DFT results

DFT-r2SCAN predicts that LaCsSTe in R3m has a volume per atom of 37.9 Å³ per atom.

vdW-DF-C09 gives MgCdHg₃O₅ (magnesium cadmium mercury oxide) in Cm (remark: doubtful: it includes the strain energy of another functional's geometry) a formation energy of -1.34 eV atom⁻¹.

DFT (LDA) predicts that Mo2Cr3Fe in R-3m has an electronic DOS in a window of about ±0.4 eV centered on the Fermi energy of 1.388 states/eV per atom.

DFT-PBEsol predicts that a substitutional Nb impurity at the Ta site in HfTiTa₂Ge₂ (hafnium titanium tantalum germanide) in I4mm (1 in every 10 substituted) has an electronic DOS in a window of about ±0.4 eV centered on the Fermi energy of 0.538 states/eV per atom.

PBEsol+D3(BJ) predicts that the (010) surface of Ga3Al2P5 in Imm2 (9.6 Å film) has a valence band maximum below the vacuum level of 5.55 eV.

AM05 gives Al₃GaP₂As₂ in Amm2 a formation energy of -0.45 eV atom⁻¹.

PET-MAD-S 1.6+D3(BJ) (machine-learned potential) gives Cl substituting for Br (site 2 of 2) in Te2Br in Pnma (1 in 16) a ΔE_sub of -0.12 eV.

HSE03 gives a substitutional Bi impurity at the Ge site in tantalum digermanide (TaGe₂) in P3₂12 (1 in every 18 substituted) an electronic DOS in a window of about ±0.4 eV centered on the Fermi energy of 0.277 states/eV per atom.